Computed values

r2SCAN+rVV10 predicts that the reaction O-H* + HfI4 → O-HfI3* + HI at a full inhibitor layer of acetic acid (bound by AcOH + OH* → C2H3O2* + H2O; 3.4 per nm²) on amorphous SiO2 with 4.1 OH per nm² (1.45 nm² cell) (remark: an unconfirmed saddle; one patch of a glass that a learned potential made; the slab has a lower form) has a Bader partial charge on the reacting O atom in the transition-state structure of -1.47 e, a Bader partial charge on the reacting H atom in the transition-state structure of 0.65 e, a Bader partial charge on the reacting Hf atom in the transition-state structure of 2.37 e and a Bader partial charge on the reacting I atom in the transition-state structure of -0.63 e.